{"formula": "A15 PtNb3", "sg": "Pm-3n", "case": "Pd_{Nb} center, 1 in 24", "xc": "PBEsol+DMFT", "largest long-lived d-shell local moment in the paramagnetic state [μB]": 0.182, "largest unscreened (instantaneous) d-shell local moment [μB]": 1.755}
{"formula": "orthorhombic NbVO4", "sg": "Cmm2", "xc": "PBEsol+DMFT", "largest long-lived d-shell local moment in the paramagnetic state [μB]": 1.919, "largest unscreened (instantaneous) d-shell local moment [μB]": 2.162}
{"formula": "ZrFeRhGa", "sg": "F-43m", "case": "(110) surface, 8.6 Å film", "xc": "PBEsol+DMFT", "largest long-lived d-shell local moment in the paramagnetic state [μB]": 1.703, "largest unscreened (instantaneous) d-shell local moment [μB]": 2.286, "mass enhancement m*/m": 2.434}
{"formula": "tetragonal PdTa (110)", "sg": "P4/nmm", "case": "9.3 Å film", "xc": "PBEsol+DMFT", "largest long-lived d-shell local moment in the paramagnetic state [μB]": 0.016, "largest unscreened (instantaneous) d-shell local moment [μB]": 0.822, "mass enhancement m*/m": 1.009}
{"formula": "rhombohedral Co2Ru5", "sg": "R-3m", "case": "Ni_{Ru} center (site 3 of 3), 20% Ni", "xc": "PBEsol+DMFT", "largest long-lived d-shell local moment in the paramagnetic state [μB]": 0.650, "largest unscreened (instantaneous) d-shell local moment [μB]": 1.603}
{"formula": "MnSe", "sg": "P4/nmm", "xc": "PBEsol+DMFT", "largest long-lived d-shell local moment in the paramagnetic state [μB]": 4.052, "largest unscreened (instantaneous) d-shell local moment [μB]": 4.144}
{"formula": "tetragonal FeCa2O3Br", "sg": "P4/nmm", "case": "two-dimensional crystal, 1 layer", "xc": "PBEsol+DMFT", "remark": "not the ground state", "largest long-lived d-shell local moment in the paramagnetic state [μB]": 4.611, "largest unscreened (instantaneous) d-shell local moment [μB]": 4.646}
{"formula": "tetragonal AlMn3V2", "sg": "P4/mmm", "xc": "PBEsol+DMFT", "largest long-lived d-shell local moment in the paramagnetic state [μB]": 1.077, "largest unscreened (instantaneous) d-shell local moment [μB]": 2.287, "mass enhancement m*/m": 2.057}
{"formula": "tetragonal Pd3Co (110)", "sg": "P4/mmm", "case": "5.7 Å film", "xc": "PBEsol+DMFT", "largest long-lived d-shell local moment in the paramagnetic state [μB]": 1.939, "largest unscreened (instantaneous) d-shell local moment [μB]": 2.033}
{"formula": "triclinic Ta3CrTi2C6", "sg": "P-1", "case": "N_{C} center (next to 2 Cr, 3 Ta and 1 Ti), 1 in 12", "xc": "PBEsol+DMFT", "largest long-lived d-shell local moment in the paramagnetic state [μB]": 1.310, "largest unscreened (instantaneous) d-shell local moment [μB]": 2.249}
{"formula": "tetragonal ordered Hf0.875Ti0.125C", "sg": "P4/mmm", "case": "O_{i}^0 center, 32-atom cell", "xc": "PBEsol+DMFT", "largest long-lived d-shell local moment in the paramagnetic state [μB]": 0.031, "largest unscreened (instantaneous) d-shell local moment [μB]": 1.475}
{"formula": "monoclinic FeSc2C2 (001)", "sg": "C2/m", "case": "10.8 Å film", "xc": "PBEsol+DMFT", "largest long-lived d-shell local moment in the paramagnetic state [μB]": 0.704, "largest unscreened (instantaneous) d-shell local moment [μB]": 1.851, "mass enhancement m*/m": 1.537}
{"formula": "tetragonal Al4FeMn3", "sg": "P4/mmm", "xc": "PBEsol+DMFT", "largest long-lived d-shell local moment in the paramagnetic state [μB]": 2.104, "largest unscreened (instantaneous) d-shell local moment [μB]": 2.652}
{"formula": "cubic FeLu2S4", "sg": "Fd-3m", "case": "Au_{Fe} center, 1 in 4", "xc": "PBEsol+DMFT", "largest long-lived d-shell local moment in the paramagnetic state [μB]": 3.475, "largest unscreened (instantaneous) d-shell local moment [μB]": 3.543}
{"formula": "orthorhombic Co2Fe4Mn", "sg": "Fmm2", "xc": "PBEsol+DMFT", "largest long-lived d-shell local moment in the paramagnetic state [μB]": 1.972, "largest unscreened (instantaneous) d-shell local moment [μB]": 2.465}
{"formula": "rhombohedral MoV2HfO6", "sg": "R3", "xc": "PBEsol+DMFT", "largest long-lived d-shell local moment in the paramagnetic state [μB]": 2.493, "largest unscreened (instantaneous) d-shell local moment [μB]": 2.708}